DFT results

PbCu₁₂Zn₆Ge₅S₂₄ (#5), gap: own, wavelength: 589, thickness: 500 by r²SCAN with independent particles and r²SCANh's gap -> polarization anisotropy of the absorption onset 0.09 eV, absorption coefficient at 589 nm 7.96 per μm, theoretical maximum solar cell efficiency for a film 500 nm thick 30.1 %, ε∞ (IPA) 8.40
CaCdBe(SO4)F4 (I-4m2), gap: HSE06, wavelength: 589, thickness: 500 by r²SCAN with independent particles and HSE06's gap, where absorption reaches 1 per μm (remark: 1.14 eV above the gap) -> photon energy at which the absorption coefficient reaches 1 μm⁻¹ 7.71 eV
Cu₂ScO₄ (#15) by r²SCAN+U -> bulk modulus 185 GPa
NbMoB₄ (#191) by r2SCAN meta-GGA -> net magnetization 0.00 μ_B/atom
Ba₄Zr₃TeO₁₂ (#229) by r2SCAN meta-GGA -> net magnetization 0.00 μ_B/atom
Ag8CdIn7Te8S7At (P1) by HSEsol -> mass density 5.81 g cm⁻³, energy relative to competing phases 55 meV per atom
LaNiO2(O2) (P-1) by r²SCAN+U -> E_form -1.93 eV per atom
Ca₄As₂O (#62) by HSE06 hybrid DFT -> computed energy band gap 1.38 eV
(001) monoclinic LaBiOS₂ surface by r²SCAN+D4 -> γ_surf 0.25 J m⁻²
ZrTi₇N₈ (#225) by r2SCAN meta-GGA -> net magnetization 0.00 μ_B/atom
BaSc₃O₅ (#63) by r2SCAN meta-GGA -> net magnetization 0.00 μ_B/atom
SeS3 (P21) by r2SCAN meta-GGA -> net magnetization 0.00 μ_B/atom
Li2SrBr4 (P-1), (1-10) surface by r2SCAN meta-GGA -> γ_surf 0.15 J m⁻²
Sr₁₅AcBiCr₁₅O₆₄ (#81) by r2SCAN meta-GGA -> E_form -2.51 eV per atom
GaAlSi2C2N2 (Pm) by G0W0@r²SCAN (with r²SCAN's spin-orbit coupling added) -> computed direct bandgap Eg,dir (G0W0 with SOC) 4.63 eV, computed difference between the direct and fundamental band gaps (G0W0+SOC) 0.46 eV
AlB₁₂C₆N₁₀ (#38), V_N⁰ by r2SCAN meta-GGA -> change in net magnetic moment per vacancy 0.79 Bohr magnetons